Calculated properties

- Si<sub>3</sub>H<sub>8</sub>* ⟶ SiH<sub>3</sub>SiHSiH<sub>3</sub>* + H* at the Ni-terminated (100) facet of δ-phase Ni<sub>2</sub>Si (lattice constants b < a < c): harmonic transition-state theory on optB88-vdW//rev-vdW-DF2 (remark: the same calculation in rev-vdW-DF2 missed its lab check on barriers; the barrier may be too low, as DFT didn't follow the whole path; it probably has a faster way to split) log10 γ at 300 °C, γ = reaction probability per gas-surface collision 0.0
- amorphous InGaZnO_x (In/Ga/Zn molar ratio 10/1/1), In atom (with a share of the trapped electrons; neighbours O at 2.07, 2.11 and 2.13 Å; nearest metal In at 3.17 Å; 3.86 Å from the defect) at an O vacancy holding one H (charge -1; as H on metal; the missing O was bonded to 3 In; nearest metals In at 2.1 Å, In at 2.1 Å, In at 3.1 Å, In at 3.6 Å and Ga at 3.7 Å): HSE06 ΔSCF on r2SCAN geometries (remark: not checked against measurements; a learned potential made the glass; it may ionize in a larger cell; metals trap two of the electrons, and in HSE06 such forms are almost never as stable as charge +1; includes a lasting rearrangement of the glass; without the cell's charged background, about 0.2 eV higher per unit of positive charge) In 3d chemical shift in binding energy, referenced to the average of all In sites in the defect-free film -1.24 eV
- gas-phase BCl(OH)<sub>2</sub> fragmenting into B(OH)<sub>2</sub> and atomic chlorine: r2SCAN-D4//ωB97X-D3(BJ) (remark: not checked against measurements) BDE at 0 K 5.10 eV
- formation of MoO(SiH<sub>2</sub>Cl)Cl<sub>2</sub> from MoOCl<sub>3</sub> and SiH<sub>2</sub> via gas-phase insertion: PBE0-D3(BJ)//ωB97X-D3(BJ) (remark: the same calculation in ωB97M-V missed its lab check on transition metals' reaction enthalpies) heat of reaction ΔH at 298 K -271.5 kJ mol⁻¹